{"compound": "EuMgZnN2", "space_group": "P3m1", "method": "r²SCAN", "J_s [T]": 1.21, "P(E_F) [%]": 98}
{"compound": "tetragonal CoRh3Zn2", "space_group": "P4/mmm", "method": "r²SCAN", "J_s [T]": 0.60, "P(E_F) [%]": -36}
{"compound": "CaLa2Mn3O9", "space_group": "P-3c1", "method": "r2SCAN+U", "J_s [T]": 0.74, "P(E_F) [%]": 100}
{"compound": "hexagonal UFeGa", "space_group": "P-62m", "method": "r²SCAN", "J_s [T]": 0.14, "P(E_F) [%]": 46}